{"formula": "Ni2AuIn3", "sg": "Cccm", "case": "at 5 GPa", "xc": "DFT-PBE", "density of states within about 0.4 eV of the Fermi level [states/eV per atom]": 0.458}
{"formula": "InGaSeTe", "sg": "R3m, rhombohedral", "xc": "PBEsol+D3(BJ)", "lowest optical phonon at the zone centre (negative if imaginary) [cm⁻¹]": 44.19}
{"formula": "SbB6N7", "sg": "Fmm2", "xc": "PBE+D3(BJ)", "volume [Å³ per atom]": 10}
{"formula": "ZrSi7C5Ge3", "sg": "Pm, monoclinic", "xc": "DFT-PBEsol", "volume [Å³ per atom]": 13}
{"formula": "W2NbCrN4", "sg": "P3m1, trigonal", "case": "+1% biaxial strain in the (0001) plane", "xc": "DFT-r2SCAN", "remark": "doubtful", "energy relative to the unstrained cell [meV/atom]": 4.539}
{"formula": "BiSc2InN4", "sg": "P4/mmm, tetragonal", "case": "+2% biaxial strain in the (001) plane", "xc": "DFT (LDA)", "calculated band gap [eV]": 0.0}
{"formula": "WPBr", "sg": "P-6m2", "case": "on the lattice of WPI", "xc": "vdW-DF-cx", "density of states within about 0.2 eV of the Fermi level [states/eV per atom]": 0.985}
{"formula": "Ti3Ge2Si", "sg": "P63/mmc", "xc": "DFT-PBE", "volume [Å³ per atom]": 17}